Computed values

- hydroxylated α-cristobalite SiO<sub>2</sub>(101) (single silanols, 4.9 OH/nm²), reaction O-AlMe2* + Me2NNH2 → O-AlMe(NHNMe2)* + CH4 (co-reactant's ligand exchange; following O-H* + AlMe3 → O-AlMe2* + CH4; the grafted Al is bonded to one O and one OH of the surface), 1.63 nm² supercell: rev-vdW-DF2//r²SCAN+rVV10 (remark: not checked against measurements; includes a rearrangement of the surface) adsorption energy prior to reaction (negative values indicate binding) -1.14 eV
- indium gallium oxide (amorphous, 1 In per 5 Ga), In atom (bonded to 6 O at 2.08 to 2.33 Å), no defects, quench #5: r²SCAN with semicore states (remark: such values missed their lab check, which had only other elements; a learned potential made the glass) ¹¹⁵In NQCC (C_Q) -165 MHz
- bixbyite In2O3 in Ia-3, Si on In's site next to Ti on In's site, charge +2, on the In site with 6 O at 2.13 to 2.23 Å, atom: Ti with 6 O at 1.85 to 2.35 Å, part of the defect: r2SCAN net Bader charge on Ti in the ground state 2.29 e
- baddeleyite-type HfO<sub>2</sub>, nearest-neighbor Ta<sub>Hf</sub>–Ca<sub>Hf</sub> pair, charge 0, spin 1/2, about C1 symmetry, nucleus: Hf with 7 O at 2.03 to 2.23 Å, 3.2 Å from the atom with the most spin: PBEsol on HSE06 geometries (remark: this charge is never the stable one; the isotropic part lacks core polarization) ¹⁷⁷Hf isotropic hyperfine parameter a<sub>iso</sub> -6.38 MHz, axial part (A∥ − A<sub>iso</sub>)/2 of the ¹⁷⁷Hf hyperfine tensor -0.22 MHz